Computed values

The (110) surface of GaO in P41212 (ending in O over GaO, from the bulk band edges) was studied in r2SCAN, where its electron affinity equals 2.0 eV.